Calculated properties

r2SCAN+rVV10 gives Bi₂ZrSnS₆ (P2₁/m) a formation energy of -0.83 eV/atom.

r²SCAN predicts that Ag12Au4Te7Se (P1) has a formation energy of -0.09 eV/atom.

r²SCAN gives palmierite-type Ba₃Nb₂O₈ a formation energy of -3.17 eV/atom.

r2SCAN+U gives CoZrRuO₆ (P2/m) a formation energy of -1.99 eV/atom.

r2SCAN+rVV10 gives BiIn₃Te₆ (R3̄m) a formation energy of -0.28 eV/atom.

r²SCAN gives Zn₃ZrO₅ (Pc) (spin polarisation off) a formation energy of -2.29 eV/atom.

r2SCAN+U predicts that ZrTiVO₆ (C2) has a formation energy of -3.15 eV/atom.

r²SCAN predicts that K₂CaZr(C₂O₄)₄·8H₂O (I4̄) has a formation energy of -1.45 eV/atom.